Computed values

Within GGA-PBEsol, the (001) surface of PtBiSe (space group P213) (6.4 Å film) is found to have an electron affinity of 4.36 eV. Se substituting for Te in La3Te4 (space group I-43d) (1 in 16) was studied in GGA-PBEsol, where its density of states within about 0.4 eV of the Fermi level equals 0.758 states/eV per atom. A thin film exposing the (10$\bar{1}$0) face of AlGa$_{2}$Pd$_{2}$ (about 11 Å thick (on the ordered crystal's own axes)) was studied in r²SCAN, where its work function equals 4.68 eV. Within TASK, Al$_{2}$Ga$_{2}$P$_{3}$As (space group P3m1, no. 156) is found to have a calculated band gap of 2.24 eV. Within SCAN+rVV10, a chlorine-on-bromine substitution in AgLuFr$_{2}$Br$_{6}$ (space group I4/mmm, no. 139) (1 in 18) (remark: doubtful: it includes the strain energy of another functional's geometry) is found to have a substitution energy of -0.37 eV. Within GGA-PBEsol, the (100) surface plane of V$_{2}$ZrB$_{2}$ (space group I4/mmm, no. 139) (6.8 Å film) is found to have a density of states within about 0.2 eV of the Fermi level of 0.840 states/eV per atom. AgLaSb$_{2}$ (space group P4/nmm, no. 129) was studied in r2SCAN+D3(BJ) (remark: doubtful), where its density of states within about 0.2 eV of the Fermi level equals 0.201 states/eV per atom. Zn$_{2}$Mg$_{2}$Hg$_{2}$SSe$_{5}$ (space group Cm, no. 8) was studied in PET-OMAD-S (machine-learned potential), where its shear modulus (Hill average) equals 17.02 GPa, its Young's modulus (Hill average) equals 46.15 GPa, its highest zone-centre vibration of the computed cell equals 332.2 cm⁻¹, its energy of mixing from Hg2Zn4SSe5 and Hg2Mg4SSe5 in the Cm structure equals 5.660 meV/atom, its Poisson's ratio (Hill average) equals 0.356 and its longitudinal speed of sound in a polycrystal equals 3.698 km/s. Within MS2, Sn$_{12}$Ir$_{11}$Mn (space group P$\bar{3}$1m, no. 162) is found to have a density of states within about 0.4 eV of the Fermi level of 0.467 states/eV per atom, a spin polarisation near the Fermi level of -9.56 % and a largest spin moment on one atom of 3.737 μB. Within HSE, Y6MgZn3Ga2 (space group Cm) is found to have a formation energy of -0.47 eV/atom. Within r²SCAN, a neutral platinum vacancy (next to 2 Mo and 10 Pt) in Pt$_{5}$Mo (space group P$\bar{6}$2m, no. 189) (36-atom cell, Pt-rich) is found to have a formation energy of 0.88 eV. Within HSE, the (11$\bar{2}$0) surface plane of ZnKSb (space group P6$_{3}$/mmc, no. 194) (9.0 Å film) is found to have a calculated band gap of 1.77 eV.